Computed values

With DFT (r2SCAN), we obtain for W_Hf in tetragonal hafnium aluminum germanide Hf₂AlGe₄ in P-4m2, no. 115 (site fraction 1/8) an energy of substitution of 2.25 eV.
With DFT (PBEsol), we obtain for In_Ga in orthorhombic intermetallic HfCuGaAl in Pmmm, no. 47 (site fraction 1/8) an electronic density of states near the Fermi level (within about 0.4 eV) of 0.362 states/eV per atom.